Computed values

Q: What does PET-OMat-S (machine-learned potential) give for the (11-20) surface of Al2NP (R3m) (8.6 Å film)?
A: The surface energy per unit area is 0.4 J/m^2.

Q: What does MACE-MPA-0 (machine-learned potential) give for a (010)-oriented surface of Ta2O5 (ditantalum pentoxide) (Pmmn) (t_film = 19.5 Å) (remark: doubtful)?
A: The surface energy per unit area is 0.7 J/m^2.

Task: estimate the PET-OMAD-S (machine-learned potential) result for the (10-10) surface of C14 TaCo2 (P63/mmc) (4.1 Å film).
Answer: surface energy per unit area 2.9 J/m^2

Q: What does PBEsol give for a (100)-oriented surface of BaAl2Te4 (I422) (t_film = 16.9 Å)?
A: The surface energy per unit area is 0.2 J/m^2.

Q: What does PBEsol give for a (110)-oriented surface of CoPd2Ni (Pmmm) (t_film = 4.3 Å)?
A: The surface energy per unit area is 1.9 J/m^2.

Task: estimate the PET-OMat-S (machine-learned potential) result for a (100)-oriented surface of BaCuNiAs2 (I-4m2) (t_film = 8.4 Å).
Answer: surface energy per unit area 0.5 J/m^2

Task: estimate the PBE result for a (001)-oriented surface of CoB (cobalt monoboride) (Pnma) (t_film = 7.8 Å) (remark: doubtful: it includes the strain energy of another functional's geometry).
Answer: surface energy per unit area 3.3 J/m^2

Q: What does LDA give for a (11-20)-oriented surface of Ge3C (P3m1) (t_film = 7.3 Å) (remark: doubtful: it includes the strain energy of another functional's geometry)?
A: The surface energy per unit area is 0.7 J/m^2.